Computed values

With rVV10, we obtain for the Cu_i^{0} defect in BaSe2O5 (C2/c) (simulation box of 32 atoms) a net spin moment of the cell of 1 μB and a largest spin moment on one atom of 0.177 μB.
With DFT-PBEsol, we obtain for Be substituting for Ge in orthorhombic MgGeN2 (Pna21) (1 in 8) a net spin moment of the cell of 1.998 μB and a largest spin moment on one atom of 0.305 μB.